DFT results

With PBEsol, we obtain for Fe3CoIn4 in P4/mmm (remark: doubtful) an enthalpy of formation of 0.24 eV atom⁻¹.